LDA gives monoclinic SrVO$_3$ (strontium vanadium oxide) (space group P2$_1$/m, #11) a highest spin magnetic moment among all atomic sites of 0.945 μ_B.
r2SCAN predicts that the (11$\bar{2}$0) facet of trigonal RuCoPbO$_6$ (ruthenium cobalt lead oxide) (space group P312, #149) (5.0 Å thick layer) has a highest spin magnetic moment among all atomic sites of 1.952 μ_B.
LDA predicts that monoclinic CsTiTe$_2$ (cesium titanium telluride) (space group C2/c, #15) has a highest spin magnetic moment among all atomic sites of 0.724 μ_B.
HSE06 predicts that Nb3VO8 (space group C2/m) has a highest spin magnetic moment among all atomic sites of 2.494 μ_B.